DFT results

When ordered Hf0.5Ti0.5B (space group Pmc21, #26) (ε_biax = -3% in the (001) plane) is calculated with PET-OMat-S (machine-learned potential), the strain-induced change in total energy is 32.27 meV per atom and the average of the two in-plane principal stresses (tension taken as positive) is -15.36 GPa.
When AuCuSn2 (space group P-6m2, #187) (under biaxial strain of +1.6% in the (0001) plane, other dimensions fixed) is calculated with MACE-MPA-0 (machine-learned potential), the strain-induced change in total energy is 5.104 meV per atom and the average of the two in-plane principal stresses (tension taken as positive) is 2.261 GPa.
When SnPbZrNbO6 (space group Imm2) (+1.5% uniaxial strain along [100]) is calculated with SevenNet-l3i5 (machine-learned potential), the strain-induced change in total energy is 1.191 meV per atom and the uniaxial stress (tension positive) is 1.754 GPa.
When a sheet of Zr2Se3S (+1.5% biaxial strain in its plane) is calculated with MACE-MPA-0 (machine-learned potential), the strain-induced change in total energy is 4.282 meV per atom and the avg. in-plane σ2D (tension > 0) is 1.069 N/m.
When HgS (space group P63mc) (+2.25% biaxial strain in the (0001) plane, other dimensions held) is calculated with PET-MAD-S 1.6 (machine-learned potential), the strain-induced change in total energy is 9.549 meV per atom and the average of the two in-plane principal stresses (tension taken as positive) is 2.494 GPa.
When brookite TiO2 (space group Pbca) (+1.6% biaxial strain in the (010) plane) is calculated with PET-MAD-S 1.6 (machine-learned potential), the strain-induced change in total energy is 4.344 meV per atom and the average of the two in-plane principal stresses (tension taken as positive) is 4.032 GPa.
We ran GGA-PBEsol on Ti2Nb2CN3 (space group Pmmm, #47) (ε_biax = -1% in the (100) plane) and found that its strain-induced change in total energy is 4.457 meV per atom and its average of the two in-plane principal stresses (tension taken as positive) is -6.431 GPa.
When Sr2HfRuO6 (space group P4/mmm, #123) (ε_biax = -1.6% in the (100) plane) is calculated with SevenNet-0 (machine-learned potential), the strain-induced change in total energy is 5.567 meV per atom and the average of the two in-plane principal stresses (tension taken as positive) is -4.221 GPa.
We ran GGA-PBEsol on trimagnesium diarsenide (space group Pn-3m, #224) (ε_biax = +0.8% in the (001) plane) and found that its strain-induced change in total energy is 0.957 meV per atom and its average of the two in-plane principal stresses (tension taken as positive) is 0.812 GPa.
We ran PET-MAD-S 1.6 (machine-learned potential) on cubic potassium metaniobate (uniaxial [111] strain of +1.2%) and found that its strain-induced change in total energy is 1.236 meV per atom and its uniaxial stress (tension positive) is 2.597 GPa.
We ran GFN1-xTB (tight binding) on In2GaAlN4 (space group Pc) (+0.8% biaxial strain in the (001) plane) and found that its strain-induced change in total energy is 0.999 meV per atom and its average of the two in-plane principal stresses (tension taken as positive) is 1.336 GPa.
We ran PW91 on cadmium diarsenide (space group I4122, #98) (ε_biax = +3% in the (001) plane) and found that its strain-induced change in total energy is 7.762 meV per atom and its average of the two in-plane principal stresses (tension taken as positive) is 1.512 GPa.
When manganese(IV) oxide (space group P42nm, #102) (ε_biax = -2% in the (001) plane) is calculated with GGA-PBE (remark: doubtful), the strain-induced change in total energy is 9.434 meV per atom.
We ran PET-MAD-S 1.6 (machine-learned potential) on Al3S4 (space group Fd-3m, #227) (+2.25% [001]/[110] shear strain) and found that its strain-induced change in total energy is 1.319 meV per atom and its tangential stress is 1.023 GPa.
When a sheet of ZrTiS2Se2 (+0.5% uniaxial strain in its plane, at right angles to a shortest lattice vector) is calculated with GGA-PBE, the strain-induced change in total energy is 0.203 meV per atom and the 2D uniaxial stress σ (positive in tension) is 0.352 N/m.
We ran GGA-PBE on CsGeI2Br (space group Pmmm, #47) (ε_biax = +1.6% in the (001) plane) and found that its strain-induced change in total energy is 2.270 meV per atom and its average of the two in-plane principal stresses (tension taken as positive) is 0.564 GPa.
We ran vdW-DF2 on LiTl2InF6 (space group Fm-3m, #225) (uniaxial [001] strain of -1%) and found that its strain-induced change in total energy is 0.128 meV per atom and its uniaxial stress (tension positive) is -0.225 GPa.
When a sheet of PtSe2 (-1% biaxial strain in its plane) is calculated with RPBE, the strain-induced change in total energy is 2.465 meV per atom and the avg. in-plane σ2D (tension > 0) is -0.922 N/m.
We ran GGA-PBE on a 2D sheet of Al2BN3 (-1% in-plane biaxial strain) and found that its strain-induced change in total energy is 6.456 meV per atom and its avg. in-plane σ2D (tension > 0) is -2.622 N/m.
We ran rigid-ion Morse (force field) on Ni4TiGeO8 (space group F-43m, #216) (ε_biax = +1.5% in the (111) plane) and found that its strain-induced change in total energy is 5.047 meV per atom and its average of the two in-plane principal stresses (tension taken as positive) is 5.072 GPa.
We ran PET-OMat-S (machine-learned potential) on PdMnSbBi (space group P3m1, #156) (ε_biax = +1.5% in the (0001) plane) and found that its strain-induced change in total energy is 2.571 meV per atom and its average of the two in-plane principal stresses (tension taken as positive) is 1.247 GPa.
We ran rigid-ion Morse (force field) on MgZn2O3 (space group R3) (+2.4% biaxial strain in the (0001) plane) and found that its strain-induced change in total energy is 5.319 meV per atom and its average of the two in-plane principal stresses (tension taken as positive) is 2.412 GPa.
When hcp Ag (space group P63/mmc) (+0.5% uniaxial strain along [0001]) is calculated with EAM (force field), the strain-induced change in total energy is 0.187 meV per atom and the uniaxial stress (tension positive) is 0.699 GPa.
We ran GGA-PBEsol on Al3P2As (space group P3m1, #156) (under biaxial strain of +2.25% in the (10-10) plane, other dimensions fixed) and found that its strain-induced change in total energy is 12.39 meV per atom and its average of the two in-plane principal stresses (tension taken as positive) is 4.031 GPa.
We ran PET-OMat-S (machine-learned potential) on Hf2Zr3N5 (space group C2/m) (+1.2% biaxial strain in the (010) plane) and found that its strain-induced change in total energy is 4.457 meV per atom and its average of the two in-plane principal stresses (tension taken as positive) is 5.011 GPa.
We ran PET-OMat-S (machine-learned potential) on ordered Si2.5Ge0.5C2 (space group Imm2, #44) (under biaxial strain of -2.25% in the (001) plane, other dimensions fixed) and found that its strain-induced change in total energy is 15.32 meV per atom and its average of the two in-plane principal stresses (tension taken as positive) is -9.468 GPa.
When elemental lithium (space group Fm-3m, #225) (ε_biax = +1% in the (111) plane) is calculated with MEAM (force field), the strain-induced change in total energy is 0.375 meV per atom and the average of the two in-plane principal stresses (tension taken as positive) is 0.277 GPa.
When a 2D sheet of carbon (+1% in-plane biaxial strain) is calculated with revTPSS, the strain-induced change in total energy is 6.467 meV per atom and the avg. in-plane σ2D (tension > 0) is 3.976 N/m.
When a 2D sheet of zirconium disulphide (+1.5% uniaxial strain along the shortest lattice vector, other dimensions fixed) is calculated with PET-MAD-S 1.6 (machine-learned potential), the strain-induced change in total energy is 2.017 meV per atom and the 2D uniaxial stress σ (positive in tension) is 1.094 N/m.
We ran LDA on GeY2Sb2Te7 (space group P3m1) (-3% biaxial strain in the (0001) plane) and found that its strain-induced change in total energy is 15.04 meV per atom and its average of the two in-plane principal stresses (tension taken as positive) is -2.745 GPa.
We ran non-SCC DFTB (tight binding) on silicon(IV) oxide (space group P213, #198) (uniaxial [110] strain of +1.2%) and found that its strain-induced change in total energy is -5.923 meV per atom and its uniaxial stress (tension positive) is 1.073 GPa.
We ran r²SCAN on a sheet of V2O5 (-1.5% uniaxial strain along a shortest lattice vector) and found that its strain-induced change in total energy is 1.141 meV per atom and its 2D uniaxial stress σ (positive in tension) is -0.839 N/m.